crystal, symmetry, method, magnetic moment per atom [Bohr magnetons per atom]
CsErS2, "R-3m, no. 166", HISS, 0.75
CrPdAgAu, Pmmm, r2SCAN meta-GGA, 1.07